Simulation summary

[DFT (r2SCAN)] (001)-oriented Ge3Se4 surface [C2/m], outermost layer Ge, subsurface Se and, on the other side, outermost layer Se, subsurface Ge: mean surface energy = 0.17 J/m², mean tensile surface stress averaged over directions = 0.5 N/m
[r2SCAN with HSE06 band edges] dimagnesium silicate [Cmc21], Mg vacancy defect, site 4a at 0 0.36 0.17: emission width at 300 K (electron capture at charge -1) = 0.83 eV
[hybrid DFT (HSE06)] (11-20)-oriented cinnabar-type mercury oxide surface, outermost layer HgO2, subsurface 2 Hg, from the bulk band edges: ionization potential = 7.0 eV
[hybrid DFT (HSE06)] (110)-oriented chromium(V) fluoride surface [Pbcm], outermost layer F, subsurface 2 F, from the bulk band edges: electron affinity = 7.9 eV
[DFT (r2SCAN)] (111)-oriented MgSc3O surface [Pm-3m], outermost layer a half-occupied layer of O, subsurface Sc3Mg: surface energy = 1.4 J/m2
[DFT (r2SCAN)] (110)-oriented Nb2Ba5O10 surface [Cmc21], outermost layer a half-occupied layer of Ba4O2, subsurface O: surface energy = 0.7 J/m2
[r2SCAN with HSE06 band edges] carborundum [P3m1], B on the C site, site 1b at 1/3 2/3 0.35, in the growth that favours it most (remark: further charges may be stable): formation energy with Fermi level in mid gap = 1.60 eV
[DFT (r2SCAN)] (100)-oriented PrKF4 surface [Pnma], outermost layer a half-occupied layer of F, subsurface 2 F and F, from the bulk band edges (remark: 4f levels left out): ionization potential = 8.4 eV